Simulation summary

| Compound | Space group | Functional | Remark | Excess enthalpy over a mechanical mixture of C2/m BaBiBS4 and C2/m SrBiBS4 [meV atom⁻¹] |
|---|---|---|---|---|
| monoclinic BaSrBi2B2S8 | Cm, No. 8 | LDA | doubtful: it includes the strain energy of another functional's geometry | 1.315 |